Crystal & Space group & Functional & Result \\
\hline
Ca2CuTe4O10F2 & P-1 & r2SCAN & d_NN(Te–O) 1.83 Å; d_NN(Cu–O) 1.93 Å; d_NN(Te–F) 2.03 Å; d_NN(Ca–O) 2.29 Å \\
BiLiFr2Br6 & Fm-3m & HSE06 & theoretical energy band gap 3.68 eV \\
AlZnSc & Imma & r2SCAN & bare conduction-electron plasma energy E_p 4.91 eV; lowest principal unscreened plasma frequency 4.79 eV; lowest plasmon frequency 14.27 eV; −ε_1/ε_2 at 633 nm 0.18; solar absorptance of an opaque sample 41 %; fraction of daylight transmitted by a 10-nm-thick film 30 % \\
Sr5(PO4)3Cl & P63/m & r2SCAN & m_e* in the ab plane 0.53 m0; m_e*[001] 0.44 m0 \\
Cs2InAcBr6 & P21/c & r2SCAN+rVV10 & formation energy per atom -1.89 eV per atom \\
NiTlS & P21/c & r2SCAN+rVV10 & imaginary part of the dielectric constant due to interband transitions at 0.5 eV 30; imaginary part of the dielectric constant due to interband transitions at 0.75 eV 26; imaginary part of the dielectric constant due to interband transitions at 1 eV 21; imaginary part of the dielectric constant due to interband transitions at 1.25 eV 18; imaginary part of the dielectric constant due to interband transitions at 1.5 eV 18; imaginary part of the dielectric constant due to interband transitions at 2 eV 15 \\
Sc5Bi & Cmmm & r2SCAN & formation energy per atom -0.25 eV per atom \\
CrPO4 & Pnma & r2SCAN+U & elastic stiffness constant C11 189 GPa; elastic stiffness constant C12 25.2 GPa; elastic stiffness constant C13 61.0 GPa; elastic stiffness constant C22 191 GPa; elastic stiffness constant C23 40.4 GPa; elastic stiffness constant C33 178 GPa \\
CuK4Si2O7 & P-1 & r2SCAN & d_NN(Si–O) 1.59 Å; d_NN(Cu–O) 1.96 Å; d_NN(K–O) 2.65 Å \\
PuPa2K3Se6 & C2/m & r2SCAN+rVV10 & hole mass along the b-axis 1.9 m0; a-axis hole effective mass 2.0 m0 \\
CrFeCuO4 & P4122 & r2SCAN+U & elastic stiffness constant C11 316 GPa; elastic stiffness constant C12 143 GPa; elastic stiffness constant C13 139 GPa; elastic stiffness constant C33 187 GPa; elastic stiffness constant C44 84.7 GPa; elastic stiffness constant C66 79.3 GPa \\
SrPt2Au10 & Fmmm & r2SCAN & imaginary part of the dielectric constant due to interband transitions at 0.5 eV 55; imaginary part of the dielectric constant due to interband transitions at 0.75 eV 33; imaginary part of the dielectric constant due to interband transitions at 1 eV 33; imaginary part of the dielectric constant due to interband transitions at 1.25 eV 31; imaginary part of the dielectric constant due to interband transitions at 1.5 eV 25; imaginary part of the dielectric constant due to interband transitions at 2 eV 16 \\
CaRb2Si4O10 & P-1 & r2SCAN & d_NN(Si–O) 1.57 Å; d_NN(Ca–O) 2.22 Å; d_NN(Rb–O) 2.69 Å \\
ZnMnZr2 & P4/mmm & r2SCAN & d ln M/d ln V 1.51; incompressibility K 92.5 GPa \\
GaNi4Ge3 & Cm & r2SCAN & bare plasma frequency ω_pl 4.96 eV; rms electron group velocity at E_F 5.35 ×10⁵ m/s; resistivity–mean free path product (ρλ) 11.4 ×10⁻¹⁶ Ω m²; ω_p,min 3.75 eV; ω_p,max 6.41 eV; product of resistivity and electron mean free path along the most favourable axis 7.85 ×10⁻¹⁶ Ω m² \\
AlSrF5 & P212121 & r2SCAN & average Bader volume of Sr 16.4 Å3; average Bader volume of Al 3.0 Å3; average Bader volume of F 13.3 Å3 \\